r2SCAN meta-GGA gives an In atom (bonded to 6 O; 3.95 Å from the defect) at an O vacancy holding one H (charge -1; as H on metal; the missing O was bonded to 1 In, 2 Ga and 1 Zn; nearest metals Ga at 2.0 Å, Zn at 2.0 Å, Ga at 2.2 Å, In at 2.4 Å and Zn at 3.3 Å) in InGaZnO4 in the amorphous phase (remark: such values missed their lab check, which had only other elements; a learned potential made the glass; it may ionize in a larger cell; metals trap two of the electrons, and in HSE06 such forms are almost never as stable as charge +1) a QCC C_Q for In-115 of -172 MHz and an electric-field-gradient (EFG) asymmetry η of 0.39.